First-principles data

## AcInTe (space group P4/nmm, No. 129)
PBEsol results
magnetic moment: 0.00 μB per atom

## HfTaNbC₃ (space group C2/c, No. 15)
r2SCAN results
magnetic moment: 0.00 μB per atom

## GdIn₁₃TeSe₂₀ (space group P1, No. 1)
r2SCAN+rVV10 results
remark: the magnetic order is undecided
magnetic moment: 0.20 μB per atom

## magnesium metaborate (MgB₂O₄) (space group P2₁, No. 4)
r2SCAN results
magnetic moment: 0.00 μB per atom